r2SCAN predicts that an Au_Pb center (site 1 of 2) in Pb₂ZrNbO₆ (lead zirconium niobium oxide) in R3m (1 out of 8) has a density of electronic states g(E) within roughly 0.4 eV on either side of the Fermi level of 0.273 states/eV per atom. PBEsol predicts that a Sn_Zn center (4-fold site) in intermetallic La₂ScZn₃Ga₄ in C222 (1 out of 9) has a density of electronic states g(E) within roughly 0.4 eV on either side of the Fermi level of 0.462 states/eV per atom. BEEF-vdW gives an As_Si center in Ca₂Pt₆Si₃ (calcium platinum silicide) in P31m (1 out of 9) a density of electronic states g(E) within roughly 0.4 eV on either side of the Fermi level of 0.412 states/eV per atom. PBEsol gives a neutral N vacancy (next to 4 Mo and 2 Nb) in NbMoN2 in Pmma (32-atom cell) a density of electronic states g(E) within roughly 0.4 eV on either side of the Fermi level of 0.411 states/eV per atom. HSE06 gives In substituting for Sn (6-fold site) in CaSn2 in R-3m (6.25% In) a density of electronic states g(E) within roughly 0.4 eV on either side of the Fermi level of 0.101 states/eV per atom. TM gives intermetallic PdAl₂ in Fm-3m (remark: doubtful) a density of electronic states g(E) within roughly 0.4 eV on either side of the Fermi level of 0.349 states/eV per atom. r2SCAN predicts that a neutral Pt-on-Ir antisite in IrPt7 in Fm-3m (32-atom cell) has a density of electronic states g(E) within roughly 0.4 eV on either side of the Fermi level of 1.435 states/eV per atom. HSE06 predicts that a Ga_Al center (site 2 of 3) in intermetallic CoAl₅ in P-3m1 (1 out of 20) has a density of electronic states g(E) within roughly 0.4 eV on either side of the Fermi level of 0.362 states/eV per atom. r²SCAN+SOC gives Ta₂GaC MAX phase a density of electronic states g(E) within roughly 0.4 eV on either side of the Fermi level of 0.342 states/eV per atom. PBEsol predicts that Ca₂LaAlN (calcium lanthanum aluminum nitride) in Cmmm has a density of electronic states g(E) within roughly 0.4 eV on either side of the Fermi level of 0.807 states/eV per atom. rSCAN predicts that YIr₃AlB (yttrium iridium aluminum boride) in P6₃/mmc has a density of electronic states g(E) within roughly 0.4 eV on either side of the Fermi level of 0.440 states/eV per atom. SG4 gives Y₃Sn₃Ge (yttrium tin germanide) in Cmcm a density of electronic states g(E) within roughly 0.4 eV on either side of the Fermi level of 0.408 states/eV per atom. SG4 gives a neutral Oᵢ center in Hf₃ZrCN₃ in Pm-3m (32-atom simulation cell) a density of electronic states g(E) within roughly 0.4 eV on either side of the Fermi level of 0.234 states/eV per atom. optB88-vdW predicts that a Sn_Al center (3-fold site) in intermetallic Ba₂Al in P-62m (Sn doping level: 16.7%) has a density of electronic states g(E) within roughly 0.4 eV on either side of the Fermi level of 1.083 states/eV per atom. HSE06 gives fcc copper a density of electronic states g(E) within roughly 0.4 eV on either side of the Fermi level of 0.230 states/eV per atom. r²SCAN+SOC gives a Ti_V center in Hf₂VN₃ (hafnium vanadium nitride) in P-3m1 (1 out of 4) (remark: doubtful) a density of electronic states g(E) within roughly 0.4 eV on either side of the Fermi level of 0.432 states/eV per atom.